DFT results

With r2SCAN, we obtain for Cu7Ir [Fm-3m] a 11 component of the elastic stiffness tensor in Voigt notation of 227 GPa, a 12 component of the elastic stiffness tensor in Voigt notation of 166 GPa and a 44 component of the elastic stiffness tensor in Voigt notation of 98.6 GPa. With r2SCAN, we obtain for Pd2NiCa2 [Immm] a 44 component of the elastic stiffness tensor in Voigt notation of 20.8 GPa, a 55 component of the elastic stiffness tensor in Voigt notation of 17.0 GPa and a 66 component of the elastic stiffness tensor in Voigt notation of 47.4 GPa. Calculations on Al6CoSr [P4/mmm] with r2SCAN yield a 11 component of the elastic stiffness tensor in Voigt notation of 143 GPa, a 12 component of the elastic stiffness tensor in Voigt notation of 39.2 GPa, a 13 component of the elastic stiffness tensor in Voigt notation of 50.4 GPa, a 33 component of the elastic stiffness tensor in Voigt notation of 141 GPa, a 44 component of the elastic stiffness tensor in Voigt notation of 52.0 GPa and a 66 component of the elastic stiffness tensor in Voigt notation of 53.4 GPa. With r2SCAN, we obtain for In2Mg3Sr [C2/m] a 44 component of the elastic stiffness tensor in Voigt notation of 24.4 GPa, a 55 component of the elastic stiffness tensor in Voigt notation of 22.5 GPa, a 66 component of the elastic stiffness tensor in Voigt notation of 29.8 GPa, a 15 component of the elastic stiffness tensor in Voigt notation of -9.1 GPa, a 25 component of the elastic stiffness tensor in Voigt notation of 3.0 GPa and a 35 component of the elastic stiffness tensor in Voigt notation of 0.8 GPa. Calculations on SnAl2Ru3 [P4/mmm] with r2SCAN yield a 11 component of the elastic stiffness tensor in Voigt notation of 344 GPa, a 12 component of the elastic stiffness tensor in Voigt notation of 152 GPa, a 13 component of the elastic stiffness tensor in Voigt notation of 146 GPa, a 33 component of the elastic stiffness tensor in Voigt notation of 364 GPa, a 44 component of the elastic stiffness tensor in Voigt notation of 119 GPa and a 66 component of the elastic stiffness tensor in Voigt notation of 119 GPa. Calculations on Rb3Ir2H9 [P63/mmc] with r2SCAN yield a 11 component of the elastic stiffness tensor in Voigt notation of 33.1 GPa, a 12 component of the elastic stiffness tensor in Voigt notation of 14.7 GPa, a 13 component of the elastic stiffness tensor in Voigt notation of 9.3 GPa, a 33 component of the elastic stiffness tensor in Voigt notation of 39.8 GPa and a 44 component of the elastic stiffness tensor in Voigt notation of 7.0 GPa. With r2SCAN, we obtain for In5La6Ca [Immm] a 11 component of the elastic stiffness tensor in Voigt notation of 81.7 GPa, a 12 component of the elastic stiffness tensor in Voigt notation of 43.4 GPa, a 13 component of the elastic stiffness tensor in Voigt notation of 17.2 GPa, a 22 component of the elastic stiffness tensor in Voigt notation of 47.1 GPa, a 23 component of the elastic stiffness tensor in Voigt notation of 39.5 GPa and a 33 component of the elastic stiffness tensor in Voigt notation of 75.7 GPa. With r2SCAN+U, we obtain for CoCu2F6 [C2/m] a 46 component of the elastic stiffness tensor in Voigt notation of 8.0 GPa. With r2SCAN+rVV10, we obtain for GeB2F8 [C2] a 46 component of the elastic stiffness tensor in Voigt notation of -0.4 GPa. With r2SCAN, we obtain for Y3RhGe3 [C2/m] a 46 component of the elastic stiffness tensor in Voigt notation of 0.4 GPa. Calculations on Sr3O2(AsO4) [Cmc21] with r2SCAN yield a 44 component of the elastic stiffness tensor in Voigt notation of 36.5 GPa, a 55 component of the elastic stiffness tensor in Voigt notation of 37.7 GPa and a 66 component of the elastic stiffness tensor in Voigt notation of 17.5 GPa. With r2SCAN, we obtain for Sn2Sc2Y2N [I4/mmm] a 11 component of the elastic stiffness tensor in Voigt notation of 168 GPa, a 12 component of the elastic stiffness tensor in Voigt notation of 57.6 GPa, a 13 component of the elastic stiffness tensor in Voigt notation of 41.9 GPa, a 33 component of the elastic stiffness tensor in Voigt notation of 159 GPa, a 44 component of the elastic stiffness tensor in Voigt notation of 38.3 GPa and a 66 component of the elastic stiffness tensor in Voigt notation of 90.1 GPa. Calculations on In2ZnBa8 [C2/m] with r2SCAN yield a 46 component of the elastic stiffness tensor in Voigt notation of 0.7 GPa. With r2SCAN, we obtain for HfP2 [Pnma] a 44 component of the elastic stiffness tensor in Voigt notation of 71.2 GPa, a 55 component of the elastic stiffness tensor in Voigt notation of 101 GPa and a 66 component of the elastic stiffness tensor in Voigt notation of 116 GPa. With r2SCAN+U, we obtain for chromium jarosite (KCr3S2O14H6) a 11 component of the elastic stiffness tensor in Voigt notation of 160 GPa, a 12 component of the elastic stiffness tensor in Voigt notation of 44.0 GPa, a 13 component of the elastic stiffness tensor in Voigt notation of 26.6 GPa, a 33 component of the elastic stiffness tensor in Voigt notation of 62.7 GPa, a 44 component of the elastic stiffness tensor in Voigt notation of 37.9 GPa and a 14 component of the elastic stiffness tensor in Voigt notation of -1.4 GPa. Calculations on AlYO3 [Imma] with r2SCAN yield a 44 component of the elastic stiffness tensor in Voigt notation of 128 GPa, a 55 component of the elastic stiffness tensor in Voigt notation of 93.0 GPa and a 66 component of the elastic stiffness tensor in Voigt notation of 64.4 GPa.